First-principles data

Within r2SCAN, monoclinic Na2CaHfO4 (space group No. 8) is found to have a D_calc of 5.39 g/cm3, a signed distance to the hull of all other phases (positive above) of 73 meV atom⁻¹ and a crystal binding energy relative to isolated atoms of 5.61 eV atom⁻¹.

orthorhombic CaGeH (space group No. 63) was studied in r2SCAN, where its D_calc equals 3.62 g/cm3, its signed distance to the hull of all other phases (positive above) equals 45 meV atom⁻¹, its crystal binding energy relative to isolated atoms equals 3.34 eV atom⁻¹ and its D(E_F) equals 0.23 per eV per atom.